DFT results

Formula  System  Functional  Remark  Result
iridium thermal ALD on Ir(111), precursor Ir(CH2CHCH2)3, second reactant O2, third reactant H2  doses: 10 Pa for 2 s then 100 Pa for 10 s then 100 Pa for 10 s, with 5 s purges  a mean-field microkinetic model on optB88-vdW//rev-vdW-DF2 (worse than guessing on published processes)  this model missed its lab check; the precursor already loosens a ligand as it lands; the model has no sink for the precursor's carbon, so any that stays limits growth; no growth of Ir; that may be false, as this functional puts deposition too far uphill; the outcome rests on a by-product's vapour pressure, which is very unsure  net growth per cycle of iridium at a deposition temperature of 400 °C -0.12 atoms/nm²
thermal ALD of IrSi on Si-terminated IrSi(011) (axes b < a < c) from Ir(CH2CHCH2)(CO)3, then Si2Cl6, then H2  doses: 10 Pa for 2 s then 100 Pa for 10 s then 100 Pa for 10 s, with 5 s purges  a mean-field microkinetic model on optB88-vdW//rev-vdW-DF2 (worse than guessing on published processes)  this model missed its lab check; growth from the precursor alone may be false; the model has no sink for the precursor's carbon, so any that stays limits growth; self-limited growth, off the film's composition; not yet steady  net growth per cycle of iridium at a deposition temperature of 200 °C 0.27 atoms/nm²; net growth per cycle of silicon at a deposition temperature of 200 °C 0.011 atoms/nm²
adlayer of acac on Al-terminated θ-CuAl2(001)  1.46 nm² cell, acac: acetylacetonate  r²SCAN+rVV10//rev-vdW-DF2  not checked against measurements; the surface itself rearranges  adlayer formation energy per adsorbate at 4.1 nm⁻², from CH4(g), H2O(g) and H2(g) 3.88 eV
5-layer stack of BN in Ab Ca Ab Bc Cb stacking  sites lettered from the bottom, anions in capitals  rev-vdW-DF2 with spin-orbit coupling  not checked against measurements  valence band edge Ev relative to the upper vacuum level (at fractional position 0.98 along the line from Γ to K) -5.805 eV; fraction of the VBM probability density in layer 1 from the bottom 5 %; fraction of the VBM probability density in layer 2 from the bottom 93 %; fraction of the VBM probability density in layer 3 from the bottom 2 %; fraction of the VBM probability density in layer 4 from the bottom 0.00 %; fraction of the VBM probability density in layer 5 from the bottom 0.00 %
polar Pca2₁ phase of ZrO2 with 6.25 cat.% Sc and compensating vacancies on 1.56% of O sites  (111) film at -3% biaxial strain, one quasi-random Zr30Sc2O63 cell, single domain, axis 1 the long one and 3 along the polarization as counted from fluorite  PBEsol  not checked against measurements  stiffness coefficient C44 77 GPa; stiffness coefficient C55 84 GPa; stiffness coefficient C66 118 GPa
amorphous Al2O3 with 7.2×10¹⁴ OH/cm²  MoCl5 adsorbed on a full inhibitor layer of methanesulfonic acid (bound by MeSO3H + OH* → CH3SO3* + H2O; 3.6 per nm²), less one molecule per cell,, 1.11 nm² cell, gas at 10 Pa  transition-state theory on rev-vdW-DF2//r²SCAN+rVV10  not checked against measurements; one patch of a glass that a learned potential made; the adsorbed precursor has a lower state, perhaps behind a barrier; the slab has a lower form; with estimated vibrations  common logarithm of the fraction of sites occupied by the intact molecule at equilibrium at 400 °C, disregarding reactions -6.6
the aqueous conversion of [Cu(C6H15NO3)(H2O)]⁺ (roughly tetrahedral, singlet, ligand bound by 2 alcohol OH and 1 amine N, protonated at alcohol O and coordinated alcohol O ×2) to [Cu(C6H15NO3)(H2O)2]⁺ (tetrahedral, singlet, ligand bound by 1 alcohol OH and 1 amine N, protonated at alcohol O ×2 and coordinated alcohol O)  balanced by liquid water; ligand, in any protonation state: triethanolamine  r²SCAN-D4/SMD//B3LYP-D4 with no outer waters  not checked against measurements  Gibbs energy change under standard-state conditions at 25 °C 20.9 kJ mol⁻¹
amorphous In-Ga-Zn oxide (In:Ga:Zn = 1:1:4)  O atom (bonded to 1 Ga and 2 Zn; 3.02 Å from the defect) at an O vacancy (charge +2; the missing O was bonded to 2 Ga and 1 Zn; nearest metals Zn at 2.6 Å, Ga at 3.0 Å, Zn at 3.1 Å, Ga at 3.1 Å and In at 3.1 Å)  HSE06 on r²SCAN geometries  such values missed their lab check; a learned potential made the glass; includes a lasting rearrangement of the glass  ¹⁷O quadrupolar coupling constant C_Q 5.28 MHz
the gas-phase dissociative ionization e⁻ + As(SH)2 → As(SH) + SH⁺ + 2 e⁻  -  r²SCAN-D4//ωB97X-D3(BJ)  not checked against measurements  0 K thermochemical limit for the reaction 12.93 eV
amorphous In-Ga-Zn oxide (In:Ga:Zn = 3:1:2)  O atom (bonded to 1 In and 2 Ga at 1.84 to 2.34 Å), defect-free, quenched sample 6  HSE06 on r²SCAN geometries  such values missed their lab check; a learned potential made the glass  ¹⁷O quadrupolar coupling constant C_Q 4.62 MHz
electron-impact cracking of HfH2F2 gas to HfH2F⁺ + F + 2e⁻  -  PBE0-D3(BJ)//ωB97X-D3(BJ)  not checked against measurements  0 K thermochemical limit for the reaction 14.55 eV
gaseous PH2(OMe)⁺  doublet, cation of: methoxyphosphine  ωB97X-D3(BJ)  -  charge on the P atom from Hirshfeld population analysis (HPA) 0.59 e; Hirshfeld partial charge of each terminal H ligand at the P center 0.10 e; Hirshfeld fragment charge of CH3O 0.21 e; unpaired spin population on phosphorus from Hirshfeld analysis 0.66; Hirshfeld Nα − Nβ for each terminal H on the central P 0.05; OCH3 group spin population (Hirshfeld) 0.23